Relaxed structures from a DFT study of Mg on Si's site at the Si core of the Frank partial of vacancy type in SiC (P63mc)

They can include metastable forms and reference structures, such as a clean host or a free molecule. Learned potentials proposed many of the starting structures, and made any amorphous part.

The defect in the perfect supercell (C384MgSi383, net moment 2 μB), relaxed in r2SCAN:
768
Lattice="15.992 -20.1532 0 15.992 20.1532 0 0 0 12.3107" pbc="T T T"
Si 16.003 -20.129 0.013
Si 17.769 -17.624 0.002
C 17.77 -15.729 -0.001
C 10.661 -13.226 0
C 15.992 -13.222 -0.001
Si 14.215 -12.593 0
Si 19.546 -12.592 0
C 8.884 -10.702 0
C 14.215 -10.699 0
C 19.546 -10.698 0
Si 10.662 -10.078 0
Si 15.992 -10.076 0
Si 21.322 -10.076 0
C 10.662 -8.189 0
C 15.992 -8.187 0
C 21.322 -8.188 0
Si 7.11 -7.561 -0.001
Si 12.439 -7.557 0
Si 17.769 -7.557 0
Si 23.099 -7.558 0
C 12.439 -5.663 0
C 17.768 -5.662 0
C 23.098 -5.663 0
Si 10.663 -5.039 0
Si 15.992 -5.039 0
Si 21.322 -5.039 0
Si 26.651 -5.04 0
C 10.664 -3.151 0
C 15.992 -3.151 0
C 21.321 -3.151 0
C 26.649 -3.151 0
Si 8.889 -2.518 -0.001
Si 14.216 -2.52 0
Si 19.545 -2.52 0
Si 24.873 -2.519 0
C 3.558 -0.617 0
C 8.886 -0.624 0
C 14.216 -0.625 0
C 19.546 -0.625 0
C 24.876 -0.625 0
C 30.211 -0.624 -0.001
Si 5.333 0.006 0
Si 10.663 -0.001 0
Si 15.993 -0.002 0
Si 21.323 -0.002 0
Si 26.654 0 0
C 5.336 1.894 0
C 10.663 1.887 0
C 15.993 1.886 0
C 21.323 1.887 0
C 26.654 1.888 0
Si 7.11 2.522 -0.001
Si 12.439 2.517 0
Si 17.77 2.517 0
Si 23.1 2.518 0
Si 28.432 2.52 0
C 7.11 4.416 -0.001
C 12.439 4.412 0
C 17.769 4.411 0
C 23.1 4.413 0
C 28.431 4.416 0
Si 5.334 5.044 -0.001
Si 10.662 5.036 0
Si 15.992 5.034 0
Si 21.323 5.035 0
Si 26.654 5.037 0
C 10.661 6.924 0
C 15.992 6.922 0
C 21.323 6.924 0
Si 8.884 7.557 0
Si 14.214 7.552 0
Si 19.546 7.553 0
Si 24.877 7.556 0
C 14.214 9.446 0
C 19.546 9.447 0
C 8.883 9.451 0
Si 10.66 10.073 0
Si 15.991 10.067 0
C 10.659 11.962 0
Si 12.436 12.59 0
C 12.436 14.486 -0.001
Si 15.106 -17.625 1.539
C 15.103 -15.73 1.539
Si 13.327 -15.112 1.539
Si 18.66 -15.11 1.539
C 13.326 -13.224 1.539
C 18.658 -13.221 1.539
Si 11.55 -12.595 1.539
Si 16.881 -12.593 1.539
C 11.549 -10.7 1.539
C 16.88 -10.698 1.539
C 22.211 -10.699 1.539
Si 7.997 -10.08 1.539
Si 13.327 -10.076 1.539
Si 18.657 -10.075 1.539
C 7.997 -8.191 1.539
C 13.326 -8.188 1.539
C 18.657 -8.187 1.539
C 23.987 -8.189 1.539
Si 9.774 -7.559 1.539
Si 15.104 -7.557 1.539
Si 20.434 -7.557 1.539
Si 25.764 -7.559 1.539
C 9.774 -5.663 1.539
C 15.104 -5.662 1.539
C 20.433 -5.662 1.539
C 25.764 -5.664 1.539
Si 7.999 -5.04 1.539
Si 13.327 -5.039 1.539
Si 18.657 -5.039 1.539
Si 23.987 -5.039 1.539
C 2.897 -3.24 1.539
C 8.002 -3.151 1.539
C 13.328 -3.151 1.539
C 18.657 -3.15 1.539
C 23.985 -3.151 1.539
C 29.314 -3.153 1.539
Si 6.228 -2.516 1.539
Si 11.552 -2.519 1.539
Si 16.881 -2.52 1.539
Si 22.209 -2.52 1.539
Si 27.538 -2.519 1.539
C 6.222 -0.622 1.539
C 11.551 -0.625 1.539
C 16.881 -0.626 1.539
C 22.211 -0.625 1.539
C 27.542 -0.624 1.539
C 0.9 -0.451 1.539
Si 2.655 0.032 1.539
Si 7.998 0.001 1.539
Si 13.328 -0.002 1.539
Si 18.658 -0.002 1.539
Si 23.988 -0.001 1.539
Si 29.323 -0.002 1.539
C 2.688 1.923 1.539
C 7.998 1.889 1.539
C 13.328 1.886 1.539
C 18.658 1.886 1.539
C 23.988 1.888 1.539
C 29.321 1.889 1.539
Si 4.451 2.537 1.539
Si 9.775 2.519 1.539
Si 15.104 2.517 1.539
Si 20.435 2.517 1.539
Si 25.766 2.519 1.539
C 4.45 4.428 1.539
C 9.774 4.413 1.539
C 15.104 4.411 1.539
C 20.435 4.412 1.539
C 25.765 4.414 1.539
Si 7.997 5.039 1.539
Si 13.327 5.034 1.539
Si 18.658 5.034 1.539
Si 23.989 5.036 1.539
C 7.996 6.927 1.539
C 13.326 6.922 1.539
C 18.658 6.922 1.539
C 23.988 6.925 1.539
Si 6.219 7.56 1.539
Si 11.549 7.554 1.539
Si 16.88 7.551 1.539
Si 22.212 7.554 1.539
C 11.548 9.448 1.539
C 16.88 9.445 1.539
C 22.212 9.449 1.539
Si 7.995 10.076 1.539
Si 13.325 10.07 1.539
Si 18.657 10.068 1.539
C 13.324 11.957 1.539
C 18.658 11.957 1.539
Si 15.1 12.584 1.539
Si 20.441 12.576 1.539
C 15.1 14.477 1.539
C 20.455 14.466 1.539
Si 13.326 15.111 1.539
Si 18.665 15.073 1.539
Mg 16.876 17.651 1.538
Si 16.003 -20.129 3.064
C 15.985 -18.236 3.092
Si 17.769 -17.624 3.076
C 17.77 -15.729 3.079
Si 15.991 -15.111 3.079
C 10.661 -13.226 3.078
C 15.992 -13.222 3.078
C 21.324 -13.222 3.079
Si 14.215 -12.593 3.078
Si 19.546 -12.592 3.078
C 8.884 -10.702 3.078
C 14.215 -10.699 3.078
C 19.546 -10.698 3.078
Si 10.662 -10.078 3.078
Si 15.992 -10.076 3.078
Si 21.322 -10.076 3.078
C 10.662 -8.189 3.078
C 15.992 -8.187 3.078
C 21.322 -8.188 3.078
Si 7.11 -7.561 3.078
Si 12.439 -7.557 3.078
Si 17.769 -7.557 3.078
Si 23.099 -7.558 3.078
C 7.112 -5.666 3.079
C 12.439 -5.663 3.078
C 17.769 -5.662 3.078
C 23.098 -5.663 3.078
Si 5.336 -5.044 3.08
Si 10.663 -5.039 3.078
Si 15.992 -5.039 3.078
Si 21.322 -5.039 3.078
Si 26.651 -5.04 3.078
C 5.357 -3.154 3.087
C 10.664 -3.151 3.078
C 15.992 -3.151 3.078
C 21.321 -3.151 3.078
C 26.649 -3.151 3.078
Si 3.578 -2.505 3.1
Si 8.889 -2.518 3.079
Si 14.216 -2.52 3.078
Si 19.545 -2.52 3.078
Si 24.873 -2.519 3.077
C 3.558 -0.617 3.077
C 8.886 -0.624 3.078
C 14.216 -0.625 3.078
C 19.546 -0.625 3.078
C 24.876 -0.625 3.078
C 30.211 -0.624 3.078
Si 5.333 0.006 3.077
Si 10.663 -0.001 3.078
Si 15.993 -0.002 3.078
Si 21.323 -0.002 3.078
Si 26.654 0 3.077
C 5.336 1.894 3.078
C 10.663 1.887 3.078
C 15.993 1.886 3.078
C 21.323 1.887 3.078
C 26.654 1.888 3.078
Si 7.11 2.522 3.079
Si 12.439 2.517 3.078
Si 17.77 2.517 3.078
Si 23.1 2.518 3.078
Si 28.432 2.52 3.077
C 7.11 4.416 3.078
C 12.439 4.412 3.078
C 17.769 4.411 3.078
C 23.1 4.413 3.078
C 28.431 4.416 3.078
Si 5.334 5.044 3.078
Si 10.662 5.036 3.078
Si 15.992 5.034 3.078
Si 21.323 5.035 3.078
Si 26.654 5.037 3.078
C 10.661 6.924 3.078
C 15.992 6.922 3.078
C 21.323 6.924 3.078
Si 8.884 7.557 3.078
Si 14.214 7.552 3.078
Si 19.546 7.553 3.078
Si 24.877 7.556 3.078
C 14.214 9.446 3.078
C 19.546 9.447 3.078
C 8.883 9.451 3.078
Si 10.66 10.073 3.078
Si 15.991 10.067 3.078
Si 21.324 10.069 3.079
C 10.659 11.962 3.078
C 15.99 11.955 3.079
C 21.325 11.957 3.081
Si 12.436 12.59 3.078
Si 17.768 12.584 3.08
C 12.436 14.486 3.078
C 17.767 14.479 3.08
Si 15.979 15.083 3.093
Si 14.198 17.634 3.088
C 15.892 16.913 3.251
Si 15.101 -17.62 4.621
C 15.101 -15.727 4.621
Si 13.325 -15.111 4.618
Si 18.658 -15.111 4.617
C 13.325 -13.223 4.617
C 18.658 -13.222 4.617
Si 11.549 -12.595 4.617
Si 16.881 -12.592 4.617
C 11.549 -10.7 4.617
C 16.881 -10.698 4.617
C 22.211 -10.699 4.617
Si 7.997 -10.079 4.617
Si 13.327 -10.076 4.617
Si 18.657 -10.075 4.617
C 7.997 -8.19 4.617
C 13.327 -8.188 4.617
C 18.657 -8.187 4.617
C 23.987 -8.189 4.617
Si 9.774 -7.559 4.617
Si 15.104 -7.557 4.617
Si 20.434 -7.557 4.616
Si 25.763 -7.559 4.617
C 9.775 -5.664 4.617
C 15.104 -5.662 4.617
C 20.433 -5.662 4.616
C 25.763 -5.664 4.616
Si 7.999 -5.04 4.618
Si 13.327 -5.039 4.617
Si 18.657 -5.039 4.616
Si 23.986 -5.039 4.616
C 2.668 -3.15 4.62
C 8.005 -3.151 4.619
C 13.328 -3.151 4.617
C 18.657 -3.15 4.616
C 23.985 -3.151 4.616
C 29.295 -3.156 4.632
Si 6.232 -2.515 4.627
Si 11.552 -2.519 4.617
Si 16.881 -2.52 4.616
Si 22.209 -2.519 4.616
Si 27.527 -2.518 4.621
C 0.889 -0.622 4.616
C 6.223 -0.622 4.618
C 11.551 -0.625 4.617
C 16.881 -0.626 4.616
C 22.21 -0.625 4.616
C 27.54 -0.624 4.617
Si 2.664 0.004 4.615
Si 7.999 0.001 4.617
Si 13.328 -0.002 4.617
Si 18.658 -0.002 4.616
Si 23.988 -0.001 4.616
Si 29.321 0.001 4.614
C 2.666 1.893 4.616
C 7.999 1.889 4.617
C 13.328 1.886 4.617
C 18.658 1.886 4.616
C 23.988 1.888 4.616
C 29.318 1.891 4.618
Si 4.443 2.523 4.616
Si 9.775 2.519 4.617
Si 15.104 2.517 4.617
Si 20.435 2.517 4.616
Si 25.765 2.519 4.616
C 4.443 4.418 4.616
C 9.774 4.413 4.617
C 15.104 4.411 4.617
C 20.435 4.412 4.617
C 25.765 4.414 4.616
Si 7.997 5.038 4.617
Si 13.327 5.034 4.617
Si 18.658 5.034 4.617
Si 23.989 5.036 4.616
C 7.996 6.927 4.617
C 13.326 6.922 4.617
C 18.658 6.922 4.617
C 23.988 6.925 4.617
Si 6.22 7.56 4.617
Si 11.549 7.553 4.617
Si 16.881 7.551 4.617
Si 22.212 7.554 4.617
C 11.547 9.447 4.617
C 16.881 9.446 4.617
C 22.212 9.449 4.618
Si 7.995 10.076 4.617
Si 13.323 10.067 4.617
Si 18.658 10.07 4.617
C 13.32 11.953 4.617
C 18.658 11.958 4.618
Si 15.097 12.574 4.624
Si 20.434 12.591 4.617
C 15.09 14.457 4.635
C 20.434 14.488 4.616
Si 13.321 15.107 4.62
Si 18.657 15.112 4.616
Si 16.881 17.639 4.63
C 15.991 -18.261 6.156
Si 17.768 -17.631 6.154
C 17.769 -15.735 6.155
Si 15.991 -15.11 6.157
C 10.661 -13.226 6.155
C 15.993 -13.222 6.156
C 21.323 -13.225 6.155
Si 14.215 -12.594 6.155
Si 19.546 -12.593 6.156
C 8.885 -10.702 6.156
C 14.215 -10.699 6.155
C 19.546 -10.699 6.155
Si 10.662 -10.078 6.155
Si 15.992 -10.075 6.155
Si 21.322 -10.076 6.155
C 10.662 -8.189 6.156
C 15.992 -8.187 6.155
C 21.322 -8.188 6.155
Si 7.108 -7.559 6.155
Si 12.439 -7.557 6.155
Si 17.769 -7.557 6.155
Si 23.098 -7.558 6.155
C 7.108 -5.664 6.155
C 12.439 -5.663 6.155
C 17.769 -5.662 6.155
C 23.098 -5.663 6.155
Si 5.332 -5.039 6.156
Si 10.663 -5.039 6.156
Si 15.992 -5.039 6.155
Si 21.321 -5.039 6.155
Si 26.648 -5.041 6.156
C 10.665 -3.151 6.156
C 15.993 -3.151 6.155
C 21.321 -3.15 6.155
C 26.643 -3.152 6.159
C 5.334 -3.15 6.157
Si 3.558 -2.516 6.158
Si 8.89 -2.518 6.158
Si 14.217 -2.52 6.155
Si 19.545 -2.52 6.155
Si 24.87 -2.519 6.156
C 3.556 -0.622 6.156
C 8.887 -0.624 6.156
C 14.216 -0.625 6.155
C 19.546 -0.625 6.155
C 24.875 -0.625 6.156
C 30.207 -0.625 6.156
Si 0 0.003 6.153
Si 5.332 0.003 6.156
Si 10.664 -0.001 6.156
Si 15.993 -0.002 6.155
Si 21.322 -0.002 6.155
Si 26.652 0 6.155
C 5.332 1.89 6.155
C 10.663 1.887 6.156
C 15.993 1.886 6.155
C 21.323 1.887 6.155
C 26.652 1.888 6.156
Si 7.108 2.52 6.155
Si 12.439 2.517 6.155
Si 17.77 2.517 6.155
Si 23.1 2.518 6.155
Si 28.43 2.52 6.155
C 7.108 4.415 6.155
C 12.439 4.412 6.155
C 17.769 4.411 6.155
C 23.1 4.413 6.155
C 28.429 4.415 6.156
Si 5.331 5.039 6.155
Si 10.662 5.036 6.156
Si 15.992 5.033 6.155
Si 21.323 5.035 6.155
Si 26.653 5.038 6.155
C 10.661 6.924 6.156
C 15.992 6.921 6.155
C 21.323 6.924 6.155
Si 8.884 7.556 6.156
Si 14.215 7.552 6.155
Si 19.546 7.553 6.155
Si 24.877 7.556 6.155
C 14.215 9.446 6.155
C 19.547 9.448 6.156
C 8.883 9.451 6.155
Si 10.66 10.073 6.155
Si 15.993 10.066 6.157
Si 21.323 10.073 6.156
C 10.658 11.961 6.156
C 15.993 11.952 6.159
C 21.323 11.963 6.156
Si 12.435 12.589 6.156
Si 17.768 12.59 6.156
C 12.431 14.485 6.158
C 17.768 14.487 6.155
Si 15.988 15.106 6.157
C 15.986 16.997 6.174
Si 14.209 17.634 6.157
Si 15.104 -17.632 7.694
C 15.103 -15.736 7.694
Si 13.326 -15.114 7.694
Si 18.657 -15.113 7.694
C 13.327 -13.225 7.694
C 18.658 -13.224 7.694
Si 11.55 -12.595 7.694
Si 16.881 -12.592 7.694
C 11.55 -10.7 7.694
C 16.881 -10.698 7.694
C 22.211 -10.7 7.694
Si 7.997 -10.079 7.694
Si 13.327 -10.076 7.694
Si 18.657 -10.075 7.694
C 7.996 -8.189 7.694
C 13.327 -8.188 7.694
C 18.657 -8.187 7.694
C 23.986 -8.189 7.694
Si 9.774 -7.558 7.694
Si 15.104 -7.557 7.694
Si 20.433 -7.557 7.694
Si 25.762 -7.56 7.694
C 9.774 -5.663 7.694
C 15.104 -5.662 7.694
C 20.433 -5.662 7.694
C 25.76 -5.665 7.694
Si 7.997 -5.039 7.694
Si 13.328 -5.039 7.694
Si 18.657 -5.039 7.694
Si 23.984 -5.04 7.694
C 2.668 -3.15 7.694
C 7.999 -3.15 7.694
C 13.329 -3.151 7.694
C 18.657 -3.15 7.694
C 23.982 -3.151 7.694
C 29.312 -3.154 7.694
Si 6.223 -2.517 7.694
Si 11.553 -2.519 7.694
Si 16.881 -2.52 7.694
Si 22.207 -2.519 7.694
Si 27.535 -2.52 7.694
C 0.889 -0.622 7.694
C 6.221 -0.623 7.694
C 11.552 -0.625 7.694
C 16.881 -0.626 7.694
C 22.21 -0.625 7.694
C 27.541 -0.625 7.694
Si 2.666 0.003 7.694
Si 7.998 0.001 7.694
Si 13.328 -0.002 7.694
Si 18.658 -0.002 7.694
Si 23.987 -0.001 7.694
Si 29.318 0 7.694
C 2.666 1.891 7.694
C 7.997 1.889 7.694
C 13.328 1.886 7.694
C 18.658 1.886 7.694
C 23.987 1.888 7.694
C 29.318 1.889 7.694
Si 4.442 2.522 7.694
Si 9.774 2.519 7.694
Si 15.104 2.517 7.694
Si 20.435 2.517 7.694
Si 25.764 2.519 7.694
C 4.442 4.416 7.694
C 9.773 4.413 7.694
C 15.104 4.411 7.694
C 20.435 4.411 7.694
C 25.764 4.414 7.694
Si 7.996 5.038 7.694
Si 13.327 5.034 7.694
Si 18.658 5.034 7.694
Si 23.988 5.037 7.694
C 7.996 6.926 7.694
C 13.326 6.922 7.694
C 18.658 6.922 7.694
C 23.988 6.925 7.694
Si 6.219 7.558 7.694
Si 11.549 7.554 7.694
Si 16.881 7.551 7.694
Si 22.212 7.555 7.694
C 11.549 9.449 7.694
C 16.882 9.443 7.694
C 22.212 9.45 7.694
Si 7.995 10.075 7.694
Si 13.326 10.07 7.694
Si 18.658 10.071 7.694
C 13.325 11.958 7.694
C 18.658 11.961 7.694
Si 15.101 12.586 7.694
Si 20.434 12.594 7.694
C 15.1 14.482 7.694
C 20.434 14.489 7.694
Si 13.323 15.11 7.694
Si 18.656 15.113 7.694
Si 16.885 17.64 7.694
C 15.991 -18.261 9.232
Si 17.768 -17.631 9.234
C 17.769 -15.735 9.233
Si 15.991 -15.11 9.232
C 10.661 -13.226 9.233
C 15.993 -13.222 9.232
C 21.323 -13.225 9.233
Si 14.215 -12.594 9.233
Si 19.546 -12.593 9.233
C 8.885 -10.702 9.233
C 14.215 -10.699 9.233
C 19.546 -10.699 9.233
Si 10.662 -10.078 9.233
Si 15.992 -10.075 9.233
Si 21.322 -10.076 9.233
C 10.662 -8.189 9.233
C 15.992 -8.187 9.233
C 21.322 -8.188 9.233
Si 7.108 -7.559 9.233
Si 12.439 -7.557 9.233
Si 17.769 -7.557 9.233
Si 23.098 -7.558 9.233
C 7.108 -5.663 9.233
C 12.439 -5.663 9.233
C 17.769 -5.662 9.233
C 23.098 -5.663 9.233
Si 5.332 -5.039 9.232
Si 10.663 -5.039 9.232
Si 15.992 -5.039 9.233
Si 21.321 -5.039 9.233
Si 26.648 -5.041 9.232
C 10.665 -3.151 9.232
C 15.993 -3.151 9.233
C 21.321 -3.15 9.233
C 26.643 -3.152 9.229
C 5.334 -3.15 9.232
Si 3.558 -2.516 9.23
Si 8.89 -2.518 9.231
Si 14.217 -2.52 9.233
Si 19.545 -2.52 9.233
Si 24.87 -2.519 9.232
C 3.556 -0.622 9.232
C 8.887 -0.624 9.232
C 14.216 -0.625 9.233
C 19.546 -0.625 9.233
C 24.875 -0.625 9.233
C 30.207 -0.625 9.233
Si 0 0.003 9.236
Si 5.332 0.003 9.233
Si 10.664 -0.001 9.233
Si 15.993 -0.002 9.233
Si 21.322 -0.002 9.233
Si 26.652 0 9.233
C 5.332 1.89 9.233
C 10.663 1.887 9.233
C 15.993 1.886 9.233
C 21.323 1.887 9.233
C 26.652 1.888 9.232
Si 7.108 2.52 9.233
Si 12.439 2.517 9.233
Si 17.77 2.517 9.233
Si 23.1 2.518 9.233
Si 28.43 2.52 9.233
C 7.108 4.415 9.233
C 12.439 4.412 9.233
C 17.769 4.411 9.233
C 23.1 4.413 9.233
C 28.429 4.415 9.232
Si 5.331 5.04 9.233
Si 10.662 5.036 9.233
Si 15.992 5.033 9.233
Si 21.323 5.035 9.233
Si 26.653 5.038 9.233
C 10.661 6.924 9.233
C 15.992 6.921 9.233
C 21.323 6.924 9.233
Si 8.884 7.556 9.233
Si 14.215 7.552 9.233
Si 19.546 7.553 9.233
Si 24.877 7.556 9.233
C 14.215 9.446 9.233
C 19.547 9.448 9.233
C 8.883 9.451 9.233
Si 10.66 10.073 9.233
Si 15.993 10.066 9.232
Si 21.323 10.073 9.233
C 10.658 11.961 9.233
C 15.993 11.952 9.229
C 21.323 11.963 9.233
Si 12.435 12.589 9.232
Si 17.768 12.59 9.232
C 12.431 14.485 9.23
C 17.768 14.487 9.233
Si 15.988 15.106 9.231
C 15.986 16.997 9.214
Si 14.209 17.634 9.231
Si 15.101 -17.62 10.768
C 15.101 -15.727 10.767
Si 13.325 -15.111 10.771
Si 18.658 -15.111 10.772
C 13.325 -13.223 10.772
C 18.658 -13.222 10.771
Si 11.549 -12.595 10.772
Si 16.881 -12.592 10.772
C 11.549 -10.7 10.772
C 16.881 -10.698 10.772
C 22.211 -10.699 10.771
Si 7.997 -10.079 10.771
Si 13.327 -10.076 10.772
Si 18.657 -10.075 10.772
C 7.997 -8.19 10.771
C 13.327 -8.188 10.772
C 18.657 -8.187 10.772
C 23.987 -8.189 10.772
Si 9.774 -7.559 10.771
Si 15.104 -7.557 10.772
Si 20.434 -7.557 10.772
Si 25.763 -7.559 10.772
C 9.775 -5.664 10.771
C 15.104 -5.662 10.772
C 20.433 -5.662 10.772
C 25.763 -5.664 10.772
Si 7.999 -5.04 10.77
Si 13.327 -5.039 10.772
Si 18.657 -5.039 10.772
Si 23.986 -5.039 10.772
C 2.668 -3.15 10.768
C 8.004 -3.151 10.769
C 13.328 -3.151 10.772
C 18.657 -3.15 10.772
C 23.985 -3.151 10.772
C 29.295 -3.156 10.757
Si 6.232 -2.515 10.762
Si 11.552 -2.519 10.771
Si 16.881 -2.52 10.772
Si 22.209 -2.519 10.772
Si 27.527 -2.518 10.768
C 0.889 -0.622 10.773
C 6.223 -0.622 10.771
C 11.551 -0.625 10.772
C 16.881 -0.626 10.772
C 22.21 -0.625 10.772
C 27.54 -0.624 10.771
Si 2.664 0.004 10.773
Si 7.999 0.001 10.771
Si 13.328 -0.002 10.772
Si 18.658 -0.002 10.772
Si 23.988 -0.001 10.772
Si 29.321 0.001 10.774
C 2.666 1.893 10.772
C 7.999 1.889 10.771
C 13.328 1.886 10.772
C 18.658 1.886 10.772
C 23.988 1.888 10.772
C 29.318 1.891 10.77
Si 4.443 2.523 10.773
Si 9.775 2.519 10.771
Si 15.104 2.517 10.772
Si 20.435 2.517 10.772
Si 25.765 2.519 10.772
C 4.443 4.418 10.772
C 9.774 4.413 10.771
C 15.104 4.411 10.772
C 20.435 4.412 10.772
C 25.765 4.414 10.772
Si 7.997 5.038 10.771
Si 13.327 5.034 10.772
Si 18.658 5.034 10.772
Si 23.989 5.036 10.772
C 7.996 6.927 10.771
C 13.326 6.922 10.772
C 18.658 6.922 10.772
C 23.988 6.925 10.772
Si 6.22 7.56 10.771
Si 11.549 7.553 10.772
Si 16.881 7.552 10.772
Si 22.212 7.554 10.771
C 11.547 9.447 10.772
C 16.881 9.446 10.772
C 22.212 9.449 10.771
Si 7.995 10.076 10.772
Si 13.323 10.067 10.772
Si 18.658 10.07 10.771
C 13.32 11.953 10.771
C 18.658 11.958 10.771
Si 15.097 12.574 10.764
Si 20.434 12.591 10.771
C 15.09 14.457 10.753
C 20.434 14.488 10.772
Si 13.321 15.108 10.768
Si 18.657 15.112 10.772
Si 16.881 17.638 10.758
C 15.892 16.913 12.138
C 15.985 -18.236 12.296
Si 15.991 -15.111 12.309
C 21.324 -13.222 12.309
C 7.112 -5.666 12.309
Si 5.336 -5.044 12.308
C 5.357 -3.154 12.302
Si 3.578 -2.505 12.288
Si 21.324 10.069 12.309
C 15.99 11.955 12.309
C 21.325 11.957 12.308
Si 17.768 12.584 12.308
C 17.767 14.479 12.308
Si 15.979 15.083 12.295
Si 14.198 17.634 12.3
